Mg3ZnSi2O8 (space group R-3m), +2.4% biaxial strain parallel to (0001), zero out-of-plane strain by HSE06@PBE → theoretical band gap 4.90 eV
TiGe (space group R-3m) by rev-vdW-DF2 → formation energy from the elements 0.28 eV/atom
In2NP (space group P3m1) by r²SCAN → formation energy from the elements -0.04 eV/atom
Li2ScTa (space group Pmm2), +0.75% uniaxial strain along [100] by LDA (remark: doubtful: the average over energy may be far from the value at the Fermi level itself, and can even change the other way) → electronic DOS in a window of about ±0.2 eV centered on the Fermi energy 0.743 states/eV per atom
TiIn3O6 (space group R3) by LDA → electronic DOS in a window of about ±0.2 eV centered on the Fermi energy 0.334 states/eV per atom, spin polarization ratio near the Fermi energy 38.64 %, largest atomic spin magnetic moment 0.382 Bohr magnetons
SiO2 (space group Ima2) by PBE → electron band mass 1.23 mₑ; vs experimental value: SiO2 (amorphous): electron mass 0.5 m_e (film, tunnelling effective mass, thermally grown thin oxide, Fowler-Nordheim tunnelling)
InSb3Se2Te4 (space group Pm) by PBE (remark: doubtful: it includes the strain energy of another functional's geometry) → formation energy from the elements -0.21 eV/atom
Fe3NiN (space group Pm-3m), at 1.5 GPa by PBEsol → average volume per atom 10.2 Å^3/atom
Ca2Bi2O5 (space group P21/c) by MACE-MPA-0 (machine-learned potential) → formation energy from the elements -2.12 eV/atom
InNaO (space group P4/mmm) by PBE (remark: doubtful: it includes the strain energy of another functional's geometry) → formation energy from the elements -0.93 eV/atom
ScGaO3 (space group R-3) by PBE → electron band mass 1.39 mₑ
Cd5HgS5Se (space group P3m1), under 0.5 GPa pressure by PBEsol0 → theoretical band gap 1.91 eV
L12 Ni3Ge (space group Pm-3m) by SevenNet-0 (machine-learned potential) → average volume per atom 11.3 Å^3/atom
MoTe4Br, sheet, uniaxial strain of +2% in the sheet plane, transverse to the shortest primitive vector, no Poisson relaxation by r²SCAN → lowest zone-center optical phonon frequency (negative if imaginary) 16.76 cm⁻¹
MoCrO6 (space group Pm) by r2SCAN+rVV10 → theoretical band gap 2.25 eV
PbBi2TiO6 (space group R3), biaxial ε_∥ = +1%, (0001) plane by PBEsol (remark: doubtful) → electron band mass 0.91 mₑ
Si5GeN8 (space group Cc), uniaxial [100] strain of -1.6% by r²SCAN → longest N bond length in the first coordination shell 1.840 Å, mean lateral strain ε_lat 0.388 %
Sc2InAl2N5 (space group R-3m), +4.5% biaxial strain in the (0001) plane by PBEsol → electron band mass 0.44 mₑ
33R-SiC, uniaxial [11-20] strain of +3% by mBJ (remark: doubtful: the result may have an error that comes from the set-up or the analysis) → electron band mass 0.49 mₑ; vs experimental value: unstrained SiC (phase not stated): electron mass 0.6 m_e (mean value)
Ti2CrN3 (space group C2/m) by r²SCAN → electronic DOS in a window of about ±0.4 eV centered on the Fermi energy 0.411 states/eV per atom, spin polarization ratio near the Fermi energy -6.19 %, largest atomic spin magnetic moment 2.044 Bohr magnetons
SnGeSi2O8 (space group Cmmm) by PBEsol → formation energy from the elements -2.21 eV/atom
MnFeCo6 (space group P4/mmm) by PET-OMat-S (machine-learned potential) → formation energy from the elements 0.04 eV/atom
YSc5In2N8 (space group R3m), uniaxial [11-20] strain of +3% by r²SCAN → average volume per atom 12.3 Å^3/atom
Hf2CoPtSi4 (space group Pm), +3% biaxial strain in the (001) plane by LDA → longest Hf bond length in the first coordination shell 3.195 Å, perpendicular strain ε_⊥ along the (001) normal -2.614 %
Ga4TeSe3 (space group P3m1), uniaxial [1-100] strain of -0.75% by HSE06@PBE → theoretical smallest valence-to-conduction band gap at the same k-point 1.168 eV
hcp Au (space group P6_3/mmc), +1% biaxial strain parallel to (11-20), zero out-of-plane strain by EAM (force field) → lowest zone-center optical phonon frequency (negative if imaginary) 53.43 cm⁻¹
PdAuAgCd (space group R-3m), at 5 GPa by r²SCAN → electronic DOS in a window of about ±0.2 eV centered on the Fermi energy 0.317 states/eV per atom
FeB-type MnB (space group Pnma), no spin by r²SCAN → electronic DOS in a window of about ±0.2 eV centered on the Fermi energy 1.155 states/eV per atom
WTiO4 (space group I-4m2), biaxial ε_∥ = -1.5%, (001) plane by r²SCAN → a-axis length 3.852 Å, lattice constant c 8.691 Å, mass per unit volume 7.613 g cm⁻³, average nearest-neighbor distance 1.928 Å, shortest Ti–neighbor distance in the first coordination shell 1.929 Å, longest Ti bond length in the first coordination shell 2.120 Å
cubic CsSrBr3 (space group Pm-3m) by PBE → average volume per atom 43.8 Å^3/atom
Ga4SbAs2P (space group P-42m), biaxial ε_∥ = +3%, (001) plane by PBE → average volume per atom 25.3 Å^3/atom
CdI2-type SnSe2, uniaxial [1-100] strain of +1% by MACE-MPA-0+D3(BJ) (machine-learned potential) (remark: without LO-TO splitting) → ω_max(Γ) 211 cm⁻¹